{"formula": "Mo6CaLi2Se8", "sg": "P-1", "xc": "DFT-HSE06", "calculated band gap [eV]": 1.81}
{"formula": "CdSnO4H2", "sg": "C2/m", "xc": "DFT-r2SCAN", "calculated least direct gap [eV]": 2.40}
{"formula": "Sn13AcLaBa13O42", "sg": "P1", "xc": "B3LYP", "density [g/cm³]": 6.94, "energy above competing phases [meV/atom]": 29}
{"formula": "MoTa3KSi8N16", "sg": "P-6m2", "xc": "DFT-r2SCAN", "formation energy [eV per atom]": -1.20}
{"formula": "ordered BeGe0.5Si0.5P2", "sg": "I-42m", "xc": "HSE06 with spin-orbit coupling", "excess of the least direct gap over the band gap by HSE06 with spin-orbit coupling [eV]": 0.62, "narrowing of HSE06's band gap by spin-orbit coupling [eV]": 0.02}
{"formula": "Pt3Ni4", "sg": "R-3m", "xc": "DFT-r2SCAN", "volume [Å³ per atom]": 13.0}
{"formula": "W6GdLa3O24", "sg": "P1", "xc": "HSEsol", "calculated band gap [eV]": 5.32}
{"formula": "Au2Ag13CuPt8", "sg": "Cm", "case": "(0 2 1) facet", "xc": "DFT-r2SCAN", "surface energy [J/m²]": 1.22}
{"formula": "CdSrB8O14", "sg": "Pm", "xc": "DFT-r2SCAN", "formation energy [eV per atom]": -2.60}
{"formula": "LiGeTa2O6", "sg": "R3m", "xc": "DFT-r2SCAN", "density [g/cm³]": 6.95, "energy above competing phases [meV/atom]": 272, "cohesive energy [eV/atom]": 6.27, "states at Fermi level [per eV per atom]": 0.25}
{"formula": "GaSe2", "sg": "P-1", "xc": "r²SCAN+rVV10", "shear modulus [GPa]": 14, "Young's modulus [GPa]": 35}
{"formula": "MgAl2SnN4", "sg": "Pc", "case": "(010) surface", "xc": "DFT-r2SCAN", "ionization potential [eV]": 5.15}
{"formula": "Zr4SiCN4", "sg": "R3m", "xc": "DFT-r2SCAN", "volume [Å³ per atom]": 11.8}
{"formula": "Cu3SbS3", "sg": "P213", "xc": "r²SCAN+rVV10", "bulk modulus [GPa]": 53}
{"formula": "GaCuBa", "sg": "C2/m", "xc": "DFT-r2SCAN", "formation energy [eV per atom]": -0.32}
{"formula": "NaSr4GaAs2Te3", "sg": "P21/c", "case": "(203) surface", "xc": "r²SCAN+rVV10", "ionization potential [eV]": 4.13}